HI adsorbate on Co(0001) | detailed balance with unit sticking on optB88-vdW//rev-vdW-DF2 (remark: the same calculation in rev-vdW-DF2 missed its lab check on binding energies) | base-10 logarithm of the desorption rate constant in s⁻¹ at 200 °C 9.1 | base-10 logarithm of the desorption rate constant in s⁻¹ at 300 °C 10.1 | base-10 logarithm of the desorption rate constant in s⁻¹ at 400 °C 10.7
CH2NH adsorbed on Si/Ti-terminated Ti5Si3(0001) | detailed balance with unit sticking on optB88-vdW//rev-vdW-DF2 (remark: the same calculation in rev-vdW-DF2 missed its lab check on binding energies; the program warned about an electronic state) | base-10 logarithm of the desorption rate constant in s⁻¹ at 200 °C -11.0 | base-10 logarithm of the desorption rate constant in s⁻¹ at 300 °C -6.0 | base-10 logarithm of the desorption rate constant in s⁻¹ at 400 °C -2.5
SiI2 adsorbed on Si/Ti-terminated C54-TiSi2(131) (axes a < b < c) | detailed balance with unit sticking on optB88-vdW//rev-vdW-DF2 (remark: the same calculation in rev-vdW-DF2 missed its lab check on binding energies; some starts fell apart, so it may be short-lived) | base-10 logarithm of the desorption rate constant in s⁻¹ at 200 °C -14.7 | base-10 logarithm of the desorption rate constant in s⁻¹ at 300 °C -9.2 | base-10 logarithm of the desorption rate constant in s⁻¹ at 400 °C -5.3
surface-bound Al(C2H5)2(CH3) on aluminum-terminated Al3Ta(110) | detailed balance with unit sticking on rev-vdW-DF2 (remark: this method missed its lab check on binding energies) | base-10 logarithm of the desorption rate constant in s⁻¹ at 200 °C 6.1 | base-10 logarithm of the desorption rate constant in s⁻¹ at 300 °C 8.4 | base-10 logarithm of the desorption rate constant in s⁻¹ at 400 °C 10.0
CH2CO adsorbed on Ni-terminated δ-Ni2Si(100) (axes b < a < c) | detailed balance with unit sticking on optB88-vdW//rev-vdW-DF2 (remark: the same calculation in rev-vdW-DF2 missed its lab check on binding energies) | base-10 logarithm of the desorption rate constant in s⁻¹ at 200 °C 3.8 | base-10 logarithm of the desorption rate constant in s⁻¹ at 300 °C 6.1 | base-10 logarithm of the desorption rate constant in s⁻¹ at 400 °C 7.7
MoOBr2 adsorbed on Si-terminated tetragonal MoSi2(112) | detailed balance with unit sticking on r2SCAN+rVV10//rev-vdW-DF2 (remark: the same calculation in rev-vdW-DF2 missed its lab check on binding energies; some starts fell apart, so it may be short-lived) | base-10 logarithm of the desorption rate constant in s⁻¹ at 200 °C -28.2 | base-10 logarithm of the desorption rate constant in s⁻¹ at 300 °C -20.0 | base-10 logarithm of the desorption rate constant in s⁻¹ at 400 °C -14.3
CH3I on the Si-terminated IrSi(011) surface (axes b < a < c) | detailed balance with unit sticking on r2SCAN+rVV10//rev-vdW-DF2 (remark: the same calculation in rev-vdW-DF2 missed its lab check on binding energies) | base-10 logarithm of the desorption rate constant in s⁻¹ at 200 °C 8.1 | base-10 logarithm of the desorption rate constant in s⁻¹ at 300 °C 9.2 | base-10 logarithm of the desorption rate constant in s⁻¹ at 400 °C 10.0
Al(N(CH3)2)2(acac) adsorbate on the (Al,Sc)-terminated Al3Sc(111) slab, acac: acetylacetonate | detailed balance with unit sticking on optB88-vdW//rev-vdW-DF2 (remark: the same calculation in rev-vdW-DF2 missed its lab check on binding energies) | base-10 logarithm of the desorption rate constant in s⁻¹ at 200 °C -2.2 | base-10 logarithm of the desorption rate constant in s⁻¹ at 300 °C 1.8 | base-10 logarithm of the desorption rate constant in s⁻¹ at 400 °C 4.6
CHCCCH adsorbed on Mo(110) | detailed balance with unit sticking on optB88-vdW//rev-vdW-DF2 (remark: the same calculation in rev-vdW-DF2 missed its lab check on binding energies) | base-10 logarithm of the desorption rate constant in s⁻¹ at 200 °C -40.1 | base-10 logarithm of the desorption rate constant in s⁻¹ at 300 °C -29.9 | base-10 logarithm of the desorption rate constant in s⁻¹ at 400 °C -22.7
BH3 adsorbed on Ni(111) | detailed balance with unit sticking on rev-vdW-DF2 (remark: this method missed its lab check on binding energies) | base-10 logarithm of the desorption rate constant in s⁻¹ at 200 °C -7.4 | base-10 logarithm of the desorption rate constant in s⁻¹ at 300 °C -3.2 | base-10 logarithm of the desorption rate constant in s⁻¹ at 400 °C -0.3
atomic iodine adsorbed on Si-terminated CoSi2(111) | detailed balance with unit sticking on r2SCAN+rVV10//rev-vdW-DF2 (remark: the same calculation in rev-vdW-DF2 missed its lab check on binding energies) | base-10 logarithm of the desorption rate constant in s⁻¹ at 200 °C -13.8 | base-10 logarithm of the desorption rate constant in s⁻¹ at 300 °C -9.0 | base-10 logarithm of the desorption rate constant in s⁻¹ at 400 °C -5.6
c-CH(SiCl3)CHCHCHCH on CoSi(100) with mixed Co/Si termination | detailed balance with unit sticking on rev-vdW-DF2 (remark: this method missed its lab check on binding energies) | base-10 logarithm of the desorption rate constant in s⁻¹ at 200 °C 2.4 | base-10 logarithm of the desorption rate constant in s⁻¹ at 300 °C 5.2 | base-10 logarithm of the desorption rate constant in s⁻¹ at 400 °C 7.1